DFT results

1. Cs3Rb2Ca2Cl9 (space group Cmc21), no spin: r2SCAN+rVV10 atomic volume 35.4 Å³ per atom
2. barium iron oxide Ba₂FeO₄ (space group C2/m): DFT-r2SCAN atomic volume 17.2 Å³ per atom